Task: estimate the ωB97X-D3(BJ) result for the gas-phase protolysis MnCp2 + HCOOH → Mn(HCOO)Cp + CpH.
Answer: bond distance d(H–O) (reactant 2, reacting bond) 0.97 Å and Mayer bond index for the H-O bond that reacts in the second reactant 0.95

Q: What does PBEsol on r2SCAN geometries give for Hf in an interstitial position in tungsten mononitride (No. 221) (remark: not checked against measurements)?
A: The Hf defect formation energy (reference: elemental bulk Hf) is -1.63 eV.

Task: estimate the RPBE on r2SCAN geometries result for Ta in an interstitial position in rhodium monosilicide (No. 62) (remark: not checked against measurements; it pushes an atom of Rh off its site).
Answer: Ta defect formation energy (reference: elemental bulk Ta) 3.52 eV

Task: estimate the binary-encounter-Bethe (BEB) theory on G0W0 levels//ωB97X-D3(BJ) result for gaseous Mg(OH)(Me-amd) (name: (N,N'-dimethylacetamidinato)(hydroxo)magnesium) (remark: not checked against measurements).
Answer: electron ionization (EI) cross-section peak energy 74 eV

Task: estimate the HSE06 ΔSCF result for an N atom (bonded to 3 Si at 1.75 to 1.76 Å; 4.8 Å from the defect's centre; 5.0 Å into the amorphous Si3N4 from the other interface) at an N vacancy (charge -3; 6.2 Å into the amorphous Si3N4 from the interface) in a stack of SiO₂/Si₃N₄ (remark: atoms' shifts narrowly missed their lab check; one small model of the interface; not converged with the cell's size).
Answer: XPS binding-energy shift of N 1s from the same atom's defect-free value -1.38 eV

Q: What does DFT (PBEsol) give for wurtzite Al₀.₆₇Sc₀.₃₃N co-doped with Ca (4.17% of cation sites) and Hf (4.17% of cation sites) (zero stress, one Al₂₈Sc₁₆Hf₂Ca₂N₄₈ special quasirandom structure (SQS))?
A: The static dielectric constant perpendicular to c at fixed strain is 10.37 and the static relative permittivity εr along c at constant strain is 14.68.

Task: estimate the r2SCAN+rVV10//rev-vdW-DF2 result for H elimination from adsorbed Si₃H₈ to adsorbed SiH₃SiH₂SiH₂ on Si-terminated IrSi(011) (lattice axes b < a < c) carrying 7.6 preadsorbed Si/nm² (supercell area of 1.57 nm²) (remark: the same calculation in rev-vdW-DF2 missed its lab check on clean surfaces' barriers; it binds differently on the clean surface; the clean surface's value is doubtful).
Answer: transition-state energy relative to that on the clean surface, both referenced to the gas phase 0.52 eV

Q: What does r2SCAN on r2SCAN+rVV10 geometries give for a Cl atom (in Cl4Ta; bonded to Ta; one of 4 alike) of the adsorbed product of the step N-H* + TaCl5 → N-TaCl4* + HCl on NH₂- and NH-covered beta-phase Si₃N₄(0001) (6.0 and 6.0 per nm², respectively) (0.67 nm⁻² coverage) (remark: the product may have lower forms)?
A: The initial-state Bader charge of Cl (no core hole) is -0.61 e, the final-state Bader charge of Cl, including the core-hole charge is 0.07 e, the adsorbate's uptake of Bader electrons in response to core ionisation (overstates the charge transfer) is 0.20 and the max–min spread in initial-state Cl 2p3/2 chemical shifts among like atoms is 0.09 eV.

Q: What does r2SCAN meta-GGA give for a substitutional La impurity at the Al site adjacent to an O interstitial in α-aluminum(III) oxide (No. 167) (net charge 0 e)?
A: The q_Bader(Al) averaged over 3 atoms 2.6 Å from the defect center is 2.51 e, the O Bader charge (one atom, 2.7 Å from the defect center) is -1.62 e, the Al Bader charge (one atom, 2.9 Å from the defect center) is 2.50 e, the O Bader charge (one atom, 3.0 Å from the defect center) is -1.66 e, the O Bader charge (one atom, 3.2 Å from the defect center) is -1.58 e and the O Bader charge (one atom, 3.4 Å from the defect center) is -1.67 e.

Q: What does harmonic transition-state theory on optB88-vdW//rev-vdW-DF2 give for the splitting of surface-bound SiH₃CH₃ into adsorbed SiH₂CH₃ and one hydrogen adatom on the silicon-terminated (110) face of Mo₃Si precovered with 7.4 bromine atoms per square nanometer (supercell area of 1.35 nm²) (remark: the same calculation in rev-vdW-DF2 missed its lab check on clean surfaces' barriers; the layer rearranges into a higher form than its reference, and a lower one may exist)?
A: The log10 k_fwd (s⁻¹) at 200 °C is -0.8, the log10 k_fwd (s⁻¹) at 300 °C is 1.2, the log10 k_fwd (s⁻¹) at 400 °C is 2.6, the log10 of the reverse rate coefficient in s⁻¹ per surface site at 300 °C, for unit coverages of the reacting species is 8.8 and the log10(reaction probability per collision from the gas) at 300 °C, site blocking by the layer ignored is -11.0.

Q: What does r2SCAN meta-GGA give for the (111) face of magnesium aluminium oxide (No. 227) (spinel structure, 18.7 Å slab, relaxed in the 1×1 cell, a corrugated cut whose sides interlock by 0.65 Å, with Mg outermost on one side and O on the other, on the side cut with Mg outermost, for the Al atom 1.77 Å below the outermost atom) (remark: may depend on the slab's thickness)?
A: The outward displacement from the ideal bulk position is 0.23 Å, the lateral atomic relaxation from the bulk-truncated position is 0.12 Å, the Bader charge is 2.52 e, the minimum Al-O distance is 1.834 Å and the magnetic moment on the atom is 0.00 μB.

Task: estimate the transition-state theory with Eckart tunneling on ωB97M-V//ωB97X-D3(BJ) result for the gas-phase reaction of the precursor Ir(C₂H₄)(acac) with the co-reactant CH₄, giving IrH(C₂H₄)(acac)(CH₃) by oxidative addition (acac: acetylacetonate) (remark: this method missed its lab check on rates; in ωB97M-V at 300 °C it's limited by collisions, so only an upper bound; overstated, as the saddle lies below the reactants; may be far slower at low pressure).
Answer: common logarithm of the high-pressure limiting rate coefficient in cm³ molecule⁻¹ s⁻¹ at 100 °C -9.2, common logarithm of the high-pressure limiting rate coefficient in cm³ molecule⁻¹ s⁻¹ at 200 °C -9.2, common logarithm of the high-pressure limiting rate coefficient in cm³ molecule⁻¹ s⁻¹ at 300 °C -9.2 and common logarithm of the high-pressure limiting rate coefficient in cm³ molecule⁻¹ s⁻¹ at 400 °C -9.1